Simulation summary

Calculations on an O vacancy with added H near the interface of nitrided SiO2 on the polar faces of 4H-SiC (0.9 Å into the amorphous SiO2 from interface 1, the Si face, (0001), of 4H-SiC against nitrided SiO2) with HSE06 hybrid DFT (remark: one site in one model) yield a total spin magnetisation in charge state +3 of 0.00 μB, a nearest-neighbour distance of the H atom (H–Si), q = +3 of 1.64 Å and an IAO charge of the H atom, charge state +3 of -0.17 e. With HSE06 hybrid DFT, we obtain for a V_O + SH complex near the a-Al2O3/a-InGaZnO4 interface (0.2 Å deep in a-InGaZnO4, measured from interface 1) (remark: one site in one model; the passivant doesn't stay bonded at the defect) a total spin magnetisation in charge state +2 of 1 μB and a maximum Hirshfeld spin moment on a single atom (S), charge state +2 of 0.44 μB. Calculations on interstitial oxygen near the interface between amorphous SiO2 and the underlying amorphous InGaZnO4 (1.6 Å from interface 2 in a-SiO2, bonded to 2 O for q = +2 and to 2 Si for q = -2) with HSE06 hybrid DFT (remark: one site in one model; the defect moves or rebonds away from this site) yield a total spin magnetisation in charge state -2 of 0.00 μB, a nearest-neighbour distance of the O atom (O–Si), q = -2 of 1.586 Å and an IAO charge of the O atom, charge state -2 of -0.90 e.